Calculated properties

hydroxylated wurtzite ZnO(0001) with a bridging OH density of 5.6 × 10¹⁴ cm⁻², surface Zn atom (bonded to 4 O; 1.3 Å below the adsorbate-free surface's top heavy atom; one of 2 alike) beside intact adsorbed Cl2, adsorbate coverage of 0.92 per nm² by r2SCAN+rVV10 (remark: the slab has an unscreened polarization field; partly dissociated, with a bond stretched by over 18%; at best metastable, as a reacted form is lower; a bond of the surface opens) → shortest bond length Zn-O 1.97 Å, longest bond length Zn-O 2.21 Å